Calculated properties

r2SCAN run on Ta3B4 (Immm) finished: electronic DOS in a window of about ±0.4 eV centered on the Fermi energy = 0.256 states/eV per atom
PBEsol run on ordered MoAs0.5P0.5 (Pmn21) finished: compression modulus = 204 GPa
evGW@r²SCAN run on AgLi2LaP2 (P-3m1) finished: calculated band gap = 0.8 eV
PBEsol run on Sn5Ge4Pb3 (Cm) finished: compression modulus = 42 GPa
HSE06 run on LiTaRuGe (F-43m), fixed LiTaRuSi cell finished: calculated band gap = 1.3 eV
MACE-MPA-0 (machine-learned potential) run on HfSn2C3 (P3m1) finished: E_f = 0.4 eV atom⁻¹
HSE06 run on ordered Hf0.75Zr0.25O2 (P-43m) finished: calculated minimum direct energy gap = 6.041 eV
r2SCAN run on GaB3Sb2As2 (Cm), -2% uniaxial strain parallel to [010] finished: cell length a = 12.23 Å, lattice parameter b = 3.608 Å, unit-cell edge length c = 6.548 Å, calculated density = 5.776 g cm⁻³, mean nearest-neighbour distance = 2.187 Å, shortest center-to-vertex distance in the B coordination polyhedron = 2.102 Å
PBEsol run on SrPdSn3 (I4mm) finished: E_f = -0.6 eV atom⁻¹
r²SCAN+rVV10 run on MgRuO4 (P2/c) finished: E_f = -1.6 eV atom⁻¹
r2SCAN run on ordered In0.2Ga0.6Al0.2As0.4Sb0.6 (Cm), at 4.5 GPa finished: cell volume per atom = 26 Å³ per atom
PET-OMat-S (machine-learned potential) run on ordered Sc2In0.5Ga0.5N (P-6m2) finished: frequency of the lowest Γ-point optical mode (negative values denote imaginary frequencies) = 66.17 1/cm
PBEsol run on OsB (P-6m2) finished: stiffness matrix element C13 = 214.4 GPa, stiffness matrix element C33 = 845.5 GPa, stiffness matrix element C44 = 209.5 GPa, VRH Poisson's ratio = 0.254, v_L (polycrystal) = 6.492 km/s, polycrystalline shear wave velocity = 3.728 km/s
vdW-DF2 run on TaS2 (R-3m), +6.75% shear strain between [11-20] and [1-100] finished: electronic DOS in a window of about ±0.2 eV centered on the Fermi energy = 0.609 states/eV per atom, mean Fermi velocity ⟨v_F⟩ = 4.479 10⁵ m/s, E_strained − E_unstrained = 14.81 meV/atom, τ_shear = 3.307 GPa
HSE06 run on Sc4O2SbTe (P-6m2) finished: calculated band gap = 0.0 eV
r²SCAN+SOC run on AgInSn2 (P4/mmm) finished: electronic DOS in a window of about ±0.2 eV centered on the Fermi energy = 0.398 states/eV per atom, mean Fermi velocity ⟨v_F⟩ = 9.556 10⁵ m/s